Simulation summary

An O atom (bonded to 2 In, 1 Ga and 1 Zn; to 2 In and 1 Zn without the defect; 1.64 Å from the defect) at an O vacancy with one H 3.9 Å away (charge -1; as H on metal; the missing O was bonded to 2 In and 1 Zn; the metals nearest to the vacant site are Ga at 1.1 Å, Zn at 1.8 Å, Zn at 2.0 Å, In at 3.3 Å and Zn at 3.4 Å) in amorphous InGaZnO_x (In/Ga/Zn molar ratio 3/1/1) was studied in DFT (r2SCAN) (remark: such values missed their lab check; a learned potential made the glass; it may ionize in a larger cell; metals trap two of the electrons, and in HSE06 such forms are almost never as stable as charge +1), where its quadrupole coupling C_Q of ¹⁷O equals -2.66 MHz and its field-gradient asymmetry η equals 0.46.

An O atom (bonded to 1 Ga and 2 Zn; 3.65 Å from the defect) at an O vacancy holding one H (charge -1; as H on metal; the missing O was bonded to 1 Ga and 3 Zn; nearest metals Zn at 1.5 Å, Ga at 1.7 Å, Zn at 2.0 Å, Zn at 2.3 Å and Ga at 3.5 Å) in amorphous In-Ga-Zn oxide (In:Ga:Zn = 1:3:6) was studied in DFT (r2SCAN) (remark: such values missed their lab check; a learned potential made the glass; metals trap two of the electrons, and in HSE06 such forms are almost never as stable as charge +1), where its quadrupole coupling C_Q of ¹⁷O equals 4.26 MHz and its field-gradient asymmetry η equals 0.81.

An O atom (bonded to 3 In and 1 Ga; 3.40 Å from the defect) at interstitial H (charge -1; as a hydroxyl; nearest metals Ga at 2.5 Å, Ga at 2.6 Å, Ga at 2.6 Å, In at 2.8 Å and In at 2.8 Å) in amorphous InGaZnO_x (In/Ga/Zn molar ratio 3/2/1) was studied in HSE06 on r2SCAN geometries (remark: such values missed their lab check; a learned potential made the glass; it may ionize in a larger cell; metals trap two of the electrons, and in HSE06 such forms are almost never as stable as charge +1; includes a lasting rearrangement of the glass; the sign means little, as η is near 1), where its quadrupole coupling C_Q of ¹⁷O equals 2.31 MHz.

Within r2SCAN with semicore states, an O atom (bonded to 2 Ga and 1 Zn at 1.88 to 1.95 Å) in amorphous InGaZnO_x (In/Ga/Zn molar ratio 1/2/1) (defect-free quenched configuration #7) (remark: such values missed their lab check; a learned potential made the glass) is found to have a quadrupole coupling C_Q of ¹⁷O of 5.58 MHz.

An O atom (bonded to 2 Ga and 1 Zn; 3.09 Å from the defect) at an O vacancy (charge +2; the missing O was bonded to 3 In; nearest metals In at 2.2 Å, In at 2.4 Å, In at 2.7 Å, Ga at 2.8 Å and Zn at 3.3 Å) in amorphous InGaZnO_x (In/Ga/Zn molar ratio 2/3/1) was studied in LAK on r2SCAN geometries (remark: such values missed their lab check; a learned potential made the glass), where its quadrupole coupling C_Q of ¹⁷O equals 5.79 MHz.

An O atom (bonded to 2 Ga and 1 Zn; 2.91 Å from the defect) (the lower in coupling of 2 such) at an O vacancy with two H 3.4 and 5.8 Å away (charge +2; as one H on metal and a hydroxyl; the missing O was bonded to 2 Ga and 1 Zn; the metals nearest to the vacant site are Ga at 1.7 Å, Ga at 2.0 Å, Zn at 2.2 Å, Ga at 3.3 Å and Zn at 3.4 Å) in a-Ga-Zn-O (cation ratio Ga:Zn = 2:1) was studied in LAK on r2SCAN geometries (remark: such values missed their lab check; a learned potential made the glass; includes a lasting rearrangement of the glass), where its quadrupole coupling C_Q of ¹⁷O equals 4.47 MHz.

An O atom (bonded to 2 In and 1 Zn; 2.92 Å from the defect) at an O vacancy holding two H (charge 0; as two H on metals; the missing O was bonded to 1 In, 1 Ga and 1 Zn; nearest metals Ga at 1.7 Å, Zn at 2.1 Å, In at 2.2 Å, Zn at 3.4 Å and Ga at 3.5 Å) in amorphous InGaZnO_x (In/Ga/Zn molar ratio 2/1/2) was studied in LAK on r2SCAN geometries (remark: such values missed their lab check; a learned potential made the glass), where its quadrupole coupling C_Q of ¹⁷O equals 5.25 MHz.

Within LAK on r2SCAN geometries, an O atom (bonded to 4 In at 2.14 to 2.29 Å) in amorphous In-Ga oxide (In:Ga = 2:1) (defect-free, quenched sample 6) (remark: such values missed their lab check; a learned potential made the glass) is found to have a quadrupole coupling C_Q of ¹⁷O of -2.99 MHz.

Within HSE06 on r2SCAN geometries, an O atom (bonded to 2 In and 2 Ga; 3.12 Å from the defect) at an O vacancy holding one H (charge -1; as H on metal; the missing O was bonded to 1 In, 1 Ga and 2 Zn; nearest metals Zn at 1.9 Å, Zn at 2.0 Å, Ga at 2.2 Å, In at 2.2 Å and Ga at 3.4 Å) in amorphous InGaZnO_x (In/Ga/Zn molar ratio 1/4/1) (remark: such values missed their lab check; a learned potential made the glass; metals trap two of the electrons, and in HSE06 such forms are almost never as stable as charge +1; includes a lasting rearrangement of the glass) is found to have a quadrupole coupling C_Q of ¹⁷O of 2.65 MHz.

An O atom (bonded to 3 Ga; 2.37 Å from the defect) at interstitial H (charge -1; as H on metal; nearest metals Ga at 1.5 Å, Ga at 2.4 Å, Ga at 2.6 Å, Ga at 3.0 Å and Ga at 3.1 Å) in a-Ga-Zn-O (cation ratio Ga:Zn = 5:1) was studied in DFT (r2SCAN) (remark: such values missed their lab check; a learned potential made the glass; usually not the lowest form at this charge), where its quadrupole coupling C_Q of ¹⁷O equals 6.12 MHz and its field-gradient asymmetry η equals 0.40.

An O atom (of a hydroxyl; neighbours Ga at 1.95 Å (which has 5 O), In at 2.12 Å (6 O); H at 0.982 Å; 0.98 Å from the defect) at interstitial H (charge +1; as a hydroxyl; nearest metals Ga at 2.3 Å, Ga at 2.6 Å, In at 2.8 Å, Zn at 2.9 Å and In at 3.0 Å) in amorphous InGaZnO4 (cooled at 3 K/ps) was studied in DFT (r2SCAN) (remark: such values missed their lab check; a learned potential made the glass; includes a lasting rearrangement of the glass; the sign means little, as η is near 1), where its quadrupole coupling C_Q of ¹⁷O equals 5.59 MHz and its field-gradient asymmetry η equals 0.97.

An O atom (bonded to 1 In, 1 Ga and 2 Zn; 2.84 Å from the defect) at interstitial H (charge +1; as a hydroxyl; nearest metals Zn at 2.4 Å, Zn at 2.4 Å, Zn at 2.4 Å, Zn at 2.6 Å and In at 2.7 Å) in amorphous InGaZnO_x (In/Ga/Zn molar ratio 1/1/4) was studied in LAK on r2SCAN geometries (remark: such values missed their lab check; a learned potential made the glass; includes a lasting rearrangement of the glass), where its quadrupole coupling C_Q of ¹⁷O equals 1.88 MHz.

Within r2SCAN with semicore states, an O atom (bonded to 1 Ga and 2 Zn at 1.82 to 1.93 Å) in amorphous InGaZnO_x (In/Ga/Zn molar ratio 1/1/2) (defect-free quenched configuration #7) (remark: such values missed their lab check; a learned potential made the glass) is found to have a quadrupole coupling C_Q of ¹⁷O of 5.19 MHz.

An O atom (bonded to 1 In and 2 Ga; 3.96 Å from the defect) at an O vacancy holding one H (charge +1; as H on metal; the missing O was bonded to 2 In and 2 Ga; nearest metals Ga at 1.9 Å, In at 2.1 Å, In at 2.3 Å, Ga at 2.5 Å and Ga at 3.7 Å) in a-In-Ga-O (cation ratio In:Ga = 1:2) was studied in HSE06 on r2SCAN geometries (remark: such values missed their lab check; a learned potential made the glass; the structure isn't a minimum in HSE06), where its quadrupole coupling C_Q of ¹⁷O equals 4.27 MHz.

Within DFT (r2SCAN), an O atom (bonded to 3 In; 3.59 Å from the defect) at an O vacancy (charge 0; the missing O was bonded to 2 In and 2 Zn; nearest metals In at 1.5 Å, Zn at 1.9 Å, Zn at 2.4 Å, In at 2.5 Å and Zn at 2.9 Å) in a-In-Zn-O (cation ratio In:Zn = 1:2) (remark: such values missed their lab check; a learned potential made the glass; includes a lasting rearrangement of the glass) is found to have a quadrupole coupling C_Q of ¹⁷O of 4.62 MHz and a field-gradient asymmetry η of 0.32.

Within LAK on r2SCAN geometries, an O atom (bonded to 2 Ga and 2 Zn; to 2 Ga and 1 Zn without the defect; 3.94 Å from the defect) at an O vacancy (charge +2; the missing O was bonded to 2 Ga and 1 Zn; nearest metals Zn at 2.0 Å, Ga at 2.2 Å, Ga at 2.9 Å, Zn at 3.3 Å and Ga at 3.5 Å) in amorphous Ga-Zn oxide (Ga:Zn = 1:1) (remark: such values missed their lab check; a learned potential made the glass; the sign means little, as η is near 1) is found to have a quadrupole coupling C_Q of ¹⁷O of 3.45 MHz.

Within LAK on r2SCAN geometries, an O atom (bonded to 1 In and 3 Zn; 3.56 Å from the defect) at an O vacancy holding one H (charge +1; as H on metal; the missing O was bonded to 2 In and 2 Zn; nearest metals Zn at 2.0 Å, Zn at 2.0 Å, In at 2.2 Å, In at 2.9 Å and Zn at 3.2 Å) in amorphous In-Zn oxide (In:Zn = 1:5) (remark: such values missed their lab check; a learned potential made the glass) is found to have a quadrupole coupling C_Q of ¹⁷O of 1.51 MHz.

Within DFT (r2SCAN), an O atom (bonded to 3 In and 1 Zn; 3.60 Å from the defect) at interstitial H (charge -1; as a hydroxyl; nearest metals Zn at 2.4 Å, Zn at 2.7 Å, Zn at 2.7 Å, In at 2.8 Å and In at 2.9 Å) in a-In-Zn-O (cation ratio In:Zn = 2:1) (remark: such values missed their lab check; a learned potential made the glass; it may ionize in a larger cell; metals trap two of the electrons, and in HSE06 such forms are almost never as stable as charge +1; includes a lasting rearrangement of the glass; the sign means little, as η is near 1) is found to have a quadrupole coupling C_Q of ¹⁷O of 2.16 MHz and a field-gradient asymmetry η of 0.94.

Within HSE06 on r2SCAN geometries, an O atom (bonded to 2 In and 1 Ga; to 3 In and 1 Ga without the defect; 3.31 Å from the defect) at interstitial H (charge +1; as a hydroxyl; nearest metals Ga at 2.5 Å, In at 2.6 Å, In at 2.9 Å, Ga at 3.1 Å and Ga at 3.2 Å) in a-In-Ga-O (cation ratio In:Ga = 1:1) (remark: such values missed their lab check; a learned potential made the glass; the sign means little, as η is near 1) is found to have a quadrupole coupling C_Q of ¹⁷O of -4.25 MHz.

Within LAK on r2SCAN geometries, an O atom (bonded to 2 In and 2 Zn at 1.97 to 2.06 Å) in amorphous InGaZnO_x (In/Ga/Zn molar ratio 5/1/3) (defect-free quenched configuration #6) (remark: such values missed their lab check; a learned potential made the glass) is found to have a quadrupole coupling C_Q of ¹⁷O of -1.75 MHz.

Within DFT (r2SCAN), an O atom (bonded to 3 In; 3.93 Å from the defect) at interstitial H (charge -1; as H on metal; nearest metals Zn at 1.7 Å, In at 1.9 Å, In at 2.2 Å, In at 2.8 Å and In at 3.2 Å) in amorphous InGaZnO_x (In/Ga/Zn molar ratio 3/1/2) (remark: such values missed their lab check; a learned potential made the glass; usually not the lowest form at this charge) is found to have a quadrupole coupling C_Q of ¹⁷O of 4.40 MHz and a field-gradient asymmetry η of 0.31.

An O atom (bonded to 3 In; 2.64 Å from the defect) at an O vacancy holding one H (charge -1; as H on metal; the missing O was bonded to 3 In; nearest metals In at 1.7 Å, In at 1.9 Å, In at 2.2 Å, In at 3.3 Å and In at 3.7 Å) in non-crystalline In2O3 was studied in DFT (r2SCAN) (remark: such values missed their lab check; a learned potential made the glass; the structure isn't a minimum in HSE06; it may ionize in a larger cell; metals trap two of the electrons, and in HSE06 such forms are almost never as stable as charge +1), where its quadrupole coupling C_Q of ¹⁷O equals 4.34 MHz and its field-gradient asymmetry η equals 0.76.

An O atom (bonded to 2 Ga and 1 Zn; 3.93 Å from the defect) at interstitial H (charge -1; as H on metal; nearest metals Zn at 1.7 Å, Zn at 1.9 Å, Zn at 2.5 Å, Zn at 2.8 Å and Zn at 3.1 Å) in amorphous InGaZnO_x (In/Ga/Zn molar ratio 2/1/3) was studied in DFT (r2SCAN) (remark: such values missed their lab check; a learned potential made the glass; usually not the lowest form at this charge; includes a lasting rearrangement of the glass), where its quadrupole coupling C_Q of ¹⁷O equals 4.87 MHz and its field-gradient asymmetry η equals 0.43.

Within DFT (r2SCAN), an O atom (bonded to 2 Ga; to 3 Ga without the defect; 1.91 Å from the defect) at interstitial H (charge +1; as a hydroxyl; nearest metals Ga at 2.4 Å, Ga at 2.5 Å, Ga at 2.5 Å, Ga at 2.6 Å and Ga at 3.0 Å) in non-crystalline Ga2O3 (remark: such values missed their lab check; a learned potential made the glass) is found to have a quadrupole coupling C_Q of ¹⁷O of -3.75 MHz and a field-gradient asymmetry η of 0.83.